Simulation summary

We ran r2SCAN+rVV10 on a free-standing (210) film of 8 cation layers cut from antipolar orthorhombic (Pbca) HfO2 (indexed on a 10.0 × 5.2 × 5.0 Å cell, bare) (remark: the same calculation in HSE06 missed its lab check; the k-mesh can miss a band edge) and found that its ionisation energy (from the bulk band edge, mean of both faces) is 6.39 eV.
We ran r2SCAN+rVV10 on a free-standing (001) slab of monoclinic (P21/c) Hf₀.₅Zr₀.₅O₂ with 6 cation layers (Hf planes alternating with Zr planes, H₂O coverage: 2 per 27 Å² cell on each face) (remark: the same calculation in HSE06 missed its lab check; sensitive to the arrangement of H; the k-mesh can miss a band edge) and found that its ionisation energy (from the bulk band edge, face with the higher vacuum level) is 6.46 eV and its ionisation energy (from the bulk band edge, face with the lower vacuum level) is 6.21 eV.